With r2SCAN+rVV10, we obtain for Ge–Si–Te glass (42 at.% Ge, 22 at.% Si and 36 at.% Te) (remark: a learned potential made the glass) a harmonic heat capacity (500 K) of 0.293 J/(g K) and a harmonic heat capacity (600 K) of 0.296 J/(g K). Calculations on Ga–Ge–Te–Se glass (19 at.% Ga, 25 at.% Ge, 10 at.% Te and 46 at.% Se) with r2SCAN+rVV10 (remark: a learned potential made the glass) yield a harmonic heat capacity (500 K) of 0.304 J/(g K) and a harmonic heat capacity (600 K) of 0.306 J/(g K).